formula & symmetry & system & functional & remark & result & experimental value \\
\hline
Cd2Zn3S3Te2 & R3m & - & Stillinger-Weber (force field) & - & volume per atom 25 Å³/atom & - \\
B2 IrAl & Pm-3m & ε_[111] = -1%, uniaxial & DFT (r2SCAN) & doubtful & density of states within about 0.2 eV of the Fermi energy 0.212 states/eV per atom & - \\
lonsdaleite (C) & P63/mmc & +2% biaxial strain in the (0001) plane & rSCAN & - & orientationally averaged effective hole mass (harmonic average) 0.416 m₀; energy difference ΔE with respect to the unstrained lattice 15.86 meV per atom; ⟨σ$_{∥}$⟩ (tension positive) 24.78 GPa & unstrained C (diamond, Fd-3m): hole mass 0.75 m_e (Hall effective mass) \\
Ba$_{3}$HfTi$_{2}$O$_{9}$ & P4/mmm & under 6 GPa & DFT-PBEsol & - & volume per atom 13 Å³/atom & - \\